## Ag atom occupying an W site in amorphous Ta40W35Si25, avg. over sites
RPBE on r2SCAN geometries results
remark: not checked against measurements; a learned potential made the glass; only 2 sites gave a value
E_sub with μ_Ag and μ_W set to the bulk elements: 1.11 eV

## SiO2(101) (α-cristobalite, 4.9 single silanols/nm²), band of the rock of CH3 bonded to N (the 3rd highest in wavenumber of 5 such; 2 modes per cell) at the reacting site after the step O-H* + SiMe2(NMe2)2 → O-SiMe(NMe2)2* + CH4, A_cell = 1.6 nm²
r2SCAN+rVV10 results
remark: not checked against measurements; the product may have lower forms
IIR per cell (E ⊥ surface): 11 km/mol